Simulation summary

Formula, Symmetry, Theory, Calculated minimum vertical band gap [eV]
MgSnAl4O8, "F-43m, no. 216", PBE+D3, 2.018
LaLuAl2O6, "I-42m, no. 121", DFT-PBE, 3.779